r²SCAN+U predicts that barium molybdenum oxide (Ba2Mo3O10) in C2/m has a min. optical phonon freq. of 42 cm^-1.

r2SCAN meta-GGA gives iron copper indium nitride (Fe6CuInN2) in Fm-3m a formation energy per atom of 0.03 eV atom⁻¹.

r²SCAN+rVV10 predicts that a C1 N2 Y6(2 0 -3) slab in C2/m has a γ_surf of 1.30 J/m².

r2SCAN meta-GGA gives corundum-type Tl2O3 a magnetic moment of 0.00 μB/atom.

r²SCAN+rVV10 gives Cd4BeTe5 in I-4 a formation energy per atom of -0.49 eV atom⁻¹.

r²SCANh gives orthorhombic LaTiO3 in Pnma a magnetic moment of 0.00 μB/atom. In the lab, LaTiO3 (phase not stated) shows a saturation moment per atom of 0.0014 μB (4.2 K, weak ferromagnet).

r²SCAN+rVV10 gives Ga1 Mg2 N4 P1 in Pc a formation energy per atom of -1.06 eV atom⁻¹.

DD-r²SCANH with spin-orbit coupling predicts that defect chalcopyrite ZnGa2Te4 has a computed E_gap of 1.72 eV. Measurements on it find a band gap of 1.35 eV (defect chalcopyrite, 298 K).